Relaxed structures from a DFT study of Al(CH3CH(CH2)CH3) adsorbed on Al/Cu-terminated θ-CuAl2(101)

They can include metastable forms and reference structures, such as a clean host or a free molecule. Learned potentials proposed many of the starting structures, and made any amorphous part.

A slab (Al49C4Cu24H9), relaxed in rev-vdW-DF2 with the first 30 atoms held:
86
Lattice="12.0884 0 0 -3.0221 11.6434 0 0 0 25" pbc="T T F"
Al 3.979 2.763 6
Al 10.023 2.763 6
Al 0.957 6.644 6
Al 7.001 6.644 6
Al -2.065 10.525 6
Al 3.979 10.525 6
Cu 0 1.254 6.348
Cu 6.044 1.254 6.348
Cu 3.022 5.135 6.348
Cu 9.066 5.135 6.348
Cu 0 9.016 6.348
Cu 6.044 9.016 6.348
Al 0.957 3.626 6.696
Al 7.001 3.626 6.696
Al 3.979 7.507 6.696
Al 10.023 7.507 6.696
Al 0.957 11.388 6.696
Al 7.001 11.388 6.696
Al 2.065 1.235 7.896
Al 8.11 1.235 7.896
Al -0.957 5.116 7.896
Al 5.088 5.116 7.896
Al 2.065 8.997 7.896
Al 8.11 8.997 7.896
Cu 3.022 3.607 8.244
Cu 9.066 3.607 8.244
Cu 0 7.488 8.244
Cu 6.044 7.488 8.244
Cu 3.022 11.369 8.244
Cu 9.066 11.369 8.244
Al 5.072 2.082 8.592
Al 11.108 2.075 8.588
Al 2.064 5.96 8.587
Al 8.094 5.964 8.609
Al -0.975 9.848 8.587
Al 5.064 9.839 8.6
Al 0.97 3.552 9.74
Al 10.029 7.464 9.745
Al 7.008 3.57 9.764
Al 3.986 7.456 9.777
Al 0.958 11.325 9.75
Al 7.017 11.326 9.763
Cu 3.011 2.045 10.149
Cu -0.008 5.909 10.106
Cu 9.05 2.043 10.153
Cu 6.03 5.93 10.152
Cu 2.997 9.792 10.151
Cu 9.06 9.809 10.162
Al 0.972 8.271 10.426
Al 0.965 0.497 10.506
Al 7.006 0.489 10.507
Al 3.996 4.379 10.515
Al 10.037 4.377 10.514
Al 6.985 8.271 10.501
Al 5.047 2 11.65
Al 2.017 5.862 11.638
Al 11.079 1.978 11.655
Al 8.069 5.896 11.67
Al -1.004 9.749 11.716
Al 5.015 9.739 11.667
Cu 3.034 0.431 12.031
Cu 9.07 0.414 12.034
Cu 0.023 4.293 12.001
Cu 6.072 4.315 12.043
Cu 9.038 8.199 12.026
Cu 2.973 8.179 12.103
Al 1.652 2.51 12.341
Al 7.71 2.522 12.34
Al 4.716 6.436 12.345
Al -1.311 6.486 12.258
Al 1.734 10.373 12.308
Al 7.68 10.272 12.368
Al 0.786 7.965 13.365
H 2.127 5.682 14.894
H -0.42 5.422 15.008
C 0.629 8.064 15.358
H -0.342 8.551 15.565
H 1.413 8.796 15.632
C 2.11 6.08 15.925
C -0.394 5.831 16.032
H 2.967 6.763 16.033
H -1.357 6.333 16.218
C 0.784 6.791 16.206
H 2.261 5.229 16.606
H -0.315 4.977 16.723
H 0.797 7.106 17.268

A slab (Al49C4Cu24H9), relaxed in rev-vdW-DF2 with the first 30 atoms held:
86
Lattice="12.0884 0 0 -3.0221 11.6434 0 0 0 25" pbc="T T F"
Al 3.979 2.763 6
Al 10.023 2.763 6
Al 0.957 6.644 6
Al 7.001 6.644 6
Al -2.065 10.525 6
Al 3.979 10.525 6
Cu 0 1.254 6.348
Cu 6.044 1.254 6.348
Cu 3.022 5.135 6.348
Cu 9.066 5.135 6.348
Cu 0 9.016 6.348
Cu 6.044 9.016 6.348
Al 0.957 3.626 6.696
Al 7.001 3.626 6.696
Al 3.979 7.507 6.696
Al 10.023 7.507 6.696
Al 0.957 11.388 6.696
Al 7.001 11.388 6.696
Al 2.065 1.235 7.896
Al 8.11 1.235 7.896
Al -0.957 5.116 7.896
Al 5.088 5.116 7.896
Al 2.065 8.997 7.896
Al 8.11 8.997 7.896
Cu 3.022 3.607 8.244
Cu 9.066 3.607 8.244
Cu 0 7.488 8.244
Cu 6.044 7.488 8.244
Cu 3.022 11.369 8.244
Cu 9.066 11.369 8.244
Al 5.071 2.085 8.603
Al 11.127 2.078 8.588
Al 2.046 5.96 8.598
Al 8.09 5.963 8.587
Al -0.97 9.846 8.592
Al 5.066 9.839 8.587
Al 10.023 7.445 9.745
Al 7.013 11.317 9.749
Al 0.966 3.575 9.779
Al 7.009 3.572 9.751
Al 3.998 7.446 9.764
Al 0.966 11.332 9.764
Cu 9.057 2.03 10.116
Cu -0.018 5.914 10.147
Cu 9.055 9.81 10.145
Cu 3.006 2.048 10.153
Cu 6.04 5.925 10.164
Cu 3.007 9.803 10.154
Al 10.057 4.389 10.412
Al 0.974 0.498 10.513
Al 7.016 0.486 10.504
Al 3.971 4.385 10.5
Al 0.964 8.253 10.504
Al 7.008 8.263 10.505
Al 11.085 1.978 11.641
Al 5.036 2.005 11.661
Al 2.002 5.86 11.659
Al 8.078 5.885 11.677
Al 5.038 9.74 11.656
Al -0.998 9.762 11.651
Cu 3.046 0.428 12.042
Cu 9.088 0.412 12.014
Cu 6.032 4.312 12.025
Cu 3.029 8.176 12.035
Cu 9.08 8.202 12.026
Cu -0.041 4.306 12.103
Al 1.685 2.544 12.349
Al 7.693 2.524 12.281
Al -1.245 6.541 12.299
Al 1.667 10.283 12.342
Al 7.698 10.273 12.345
Al 4.661 6.387 12.366
Al 9.825 4.177 13.276
H 7.779 5.97 14.705
H 7.418 3.534 15.158
C 9.549 3.875 15.228
H 9.88 2.834 15.402
H 10.276 4.53 15.747
C 7.745 5.574 15.734
C 8.138 4.097 15.787
H 6.725 5.732 16.116
H 8.436 6.181 16.343
C 8.018 3.554 17.215
H 8.262 2.482 17.255
H 6.997 3.686 17.605
H 8.71 4.083 17.89

A slab (Al49C4Cu24H9), relaxed in rev-vdW-DF2 with the first 30 atoms held:
86
Lattice="12.0884 0 0 -3.0221 11.6434 0 0 0 25" pbc="T T F"
Al 3.979 2.763 6
Al 10.023 2.763 6
Al 0.957 6.644 6
Al 7.001 6.644 6
Al -2.065 10.525 6
Al 3.979 10.525 6
Cu 0 1.254 6.348
Cu 6.044 1.254 6.348
Cu 3.022 5.135 6.348
Cu 9.066 5.135 6.348
Cu 0 9.016 6.348
Cu 6.044 9.016 6.348
Al 0.957 3.626 6.696
Al 7.001 3.626 6.696
Al 3.979 7.507 6.696
Al 10.023 7.507 6.696
Al 0.957 11.388 6.696
Al 7.001 11.388 6.696
Al 2.065 1.235 7.896
Al 8.11 1.235 7.896
Al -0.957 5.116 7.896
Al 5.088 5.116 7.896
Al 2.065 8.997 7.896
Al 8.11 8.997 7.896
Cu 3.022 3.607 8.244
Cu 9.066 3.607 8.244
Cu 0 7.488 8.244
Cu 6.044 7.488 8.244
Cu 3.022 11.369 8.244
Cu 9.066 11.369 8.244
Al 5.086 2.078 8.587
Al 11.116 2.084 8.611
Al 2.047 5.966 8.587
Al 8.087 5.957 8.601
Al -0.98 9.838 8.588
Al 5.073 9.845 8.592
Al 0.967 3.578 9.748
Al 3.979 7.444 9.747
Al 0.969 11.316 9.745
Al 7.007 3.574 9.779
Al 10.039 7.445 9.764
Al 7.008 11.332 9.764
Cu 3.016 2.026 10.107
Cu 3.01 9.81 10.147
Cu 9.05 2.05 10.155
Cu -0.007 5.928 10.161
Cu 6.02 5.91 10.15
Cu 9.049 9.803 10.153
Al 4 4.385 10.426
Al 0.972 0.493 10.51
Al 7.013 0.502 10.515
Al 10.007 4.389 10.499
Al 7.006 8.25 10.507
Al 0.964 8.261 10.505
Al 5.046 9.763 11.649
Al 5.031 1.98 11.654
Al 11.092 2.013 11.668
Al 2.023 5.875 11.699
Al 8.036 5.856 11.668
Al -1.01 9.739 11.654
Cu 3.042 0.41 12.009
Cu 9.092 0.434 12.042
Cu -0.024 4.315 12.02
Cu 3.034 8.198 12.027
Cu 9.07 8.174 12.035
Cu 5.986 4.299 12.107
Al 1.707 2.585 12.264
Al 7.728 2.551 12.348
Al 4.768 6.509 12.303
Al 1.652 10.273 12.342
Al 7.709 10.284 12.34
Al -1.387 6.386 12.369
Al 3.771 4.133 13.358
H 1.887 6.049 14.876
H 0.986 3.652 15.04
C 3.814 4.005 15.354
H 4.04 2.944 15.573
H 4.726 4.577 15.611
C 2.269 5.944 15.907
H 3.142 6.609 16.006
C 1.403 3.585 16.059
C 2.63 4.488 16.205
H 1.652 2.53 16.253
H 1.483 6.31 16.586
H 0.608 3.883 16.759
H 2.95 4.438 17.265

A slab (Al49C4Cu24H9), relaxed in rev-vdW-DF2 with the first 30 atoms held:
86
Lattice="12.0884 0 0 -3.0221 11.6434 0 0 0 25" pbc="T T F"
Al 3.979 2.763 6
Al 10.023 2.763 6
Al 0.957 6.644 6
Al 7.001 6.644 6
Al -2.065 10.525 6
Al 3.979 10.525 6
Cu 0 1.254 6.348
Cu 6.044 1.254 6.348
Cu 3.022 5.135 6.348
Cu 9.066 5.135 6.348
Cu 0 9.016 6.348
Cu 6.044 9.016 6.348
Al 0.957 3.626 6.696
Al 7.001 3.626 6.696
Al 3.979 7.507 6.696
Al 10.023 7.507 6.696
Al 0.957 11.388 6.696
Al 7.001 11.388 6.696
Al 2.065 1.235 7.896
Al 8.11 1.235 7.896
Al -0.957 5.116 7.896
Al 5.088 5.116 7.896
Al 2.065 8.997 7.896
Al 8.11 8.997 7.896
Cu 3.022 3.607 8.244
Cu 9.066 3.607 8.244
Cu 0 7.488 8.244
Cu 6.044 7.488 8.244
Cu 3.022 11.369 8.244
Cu 9.066 11.369 8.244
Al 5.074 2.084 8.591
Al 11.111 2.077 8.587
Al 2.06 5.958 8.588
Al 8.092 5.966 8.602
Al -0.976 9.845 8.588
Al 5.068 9.841 8.598
Al 0.969 3.554 9.749
Al 10.03 7.453 9.749
Al 0.957 11.326 9.746
Al 7.01 3.569 9.764
Al 3.988 7.456 9.779
Al 7.02 11.326 9.764
Cu 3.011 2.047 10.145
Cu -0.01 5.911 10.116
Cu 3.004 9.795 10.148
Cu 9.05 2.04 10.154
Cu 6.028 5.929 10.152
Cu 9.062 9.806 10.164
Al 0.989 8.271 10.412
Al 0.964 0.501 10.504
Al 7.008 0.491 10.505
Al 3.997 4.378 10.512
Al 10.038 4.365 10.502
Al 6.993 8.265 10.5
Al 2.021 5.857 11.637
Al 5.045 1.999 11.651
Al 11.082 1.978 11.656
Al 8.056 5.885 11.66
Al 5.025 9.741 11.658
Al -0.99 9.765 11.681
Cu 3.035 0.439 12.026
Cu 9.074 0.413 12.035
Cu 0.022 4.293 12.014
Cu 6.067 4.309 12.042
Cu 9.053 8.192 12.025
Cu 2.981 8.186 12.103
Al 1.653 2.51 12.345
Al 7.71 2.52 12.343
Al -1.381 6.398 12.279
Al 4.707 6.423 12.349
Al 1.774 10.419 12.302
Al 7.683 10.267 12.366
Al 0.759 8.054 13.271
H -1.253 9.86 14.745
H -1.674 7.42 15.112
C 0.463 7.709 15.213
H 0.772 6.657 15.361
C -0.948 7.944 15.767
H 1.198 8.335 15.755
C -1.306 9.431 15.761
H -2.326 9.601 16.139
H -0.607 10.001 16.396
H -0.881 6.276 17.176
C -1.096 7.355 17.174
H 9.972 7.501 17.56
H -0.395 7.839 17.874

A slab (Al49C4Cu24H9), relaxed in rev-vdW-DF2 with the first 30 atoms held:
86
Lattice="12.0884 0 0 -3.0221 11.6434 0 0 0 25" pbc="T T F"
Al 3.979 2.763 6
Al 10.023 2.763 6
Al 0.957 6.644 6
Al 7.001 6.644 6
Al -2.065 10.525 6
Al 3.979 10.525 6
Cu 0 1.254 6.348
Cu 6.044 1.254 6.348
Cu 3.022 5.135 6.348
Cu 9.066 5.135 6.348
Cu 0 9.016 6.348
Cu 6.044 9.016 6.348
Al 0.957 3.626 6.696
Al 7.001 3.626 6.696
Al 3.979 7.507 6.696
Al 10.023 7.507 6.696
Al 0.957 11.388 6.696
Al 7.001 11.388 6.696
Al 2.065 1.235 7.896
Al 8.11 1.235 7.896
Al -0.957 5.116 7.896
Al 5.088 5.116 7.896
Al 2.065 8.997 7.896
Al 8.11 8.997 7.896
Cu 3.022 3.607 8.244
Cu 9.066 3.607 8.244
Cu 0 7.488 8.244
Cu 6.044 7.488 8.244
Cu 3.022 11.369 8.244
Cu 9.066 11.369 8.244
Al 5.065 2.076 8.588
Al 11.118 2.083 8.592
Al 2.049 5.966 8.605
Al 8.105 5.96 8.589
Al -0.976 9.841 8.599
Al 5.068 9.845 8.589
Al 7.012 3.554 9.746
Al 7 11.326 9.745
Al 0.965 3.57 9.764
Al 3.987 7.456 9.752
Al 10.031 7.456 9.775
Al 0.976 11.326 9.765
Cu 9.055 2.048 10.147
Cu 6.036 5.91 10.112
Cu 9.046 9.793 10.146
Cu 3.006 2.041 10.154
Cu -0.016 5.929 10.152
Cu 3.018 9.806 10.164
Al 7.022 8.274 10.421
Al 0.963 0.49 10.505
Al 7.009 0.499 10.505
Al 3.994 4.37 10.506
Al 10.037 4.381 10.515
Al 0.949 8.266 10.501
Al 8.059 5.864 11.644
Al 5.037 1.978 11.655
Al 11.09 2 11.651
Al 2.019 5.888 11.663
Al -1.022 9.739 11.66
Al 5.045 9.764 11.705
Cu 3.028 0.413 12.035
Cu 9.077 0.439 12.029
Cu 0.024 4.312 12.042
Cu 6.065 4.293 12.011
Cu 3.007 8.194 12.029
Cu 9.018 8.188 12.103
Al 1.666 2.521 12.341
Al 7.699 2.514 12.343
Al -1.332 6.433 12.341
Al 4.695 6.428 12.276
Al 7.813 10.416 12.296
Al 1.64 10.269 12.368
Al 6.812 8.042 13.315
H 8.389 5.964 14.896
H 9.255 8.393 15.151
C 6.438 7.987 15.283
H 5.536 7.364 15.414
H 6.144 9.022 15.54
H 7.078 5.381 15.949
C 7.952 6.05 15.906
C 7.566 7.5 16.207
C 8.79 8.417 16.152
H 8.519 9.463 16.369
H 8.703 5.679 16.62
H 9.553 8.104 16.88
H 7.175 7.53 17.243
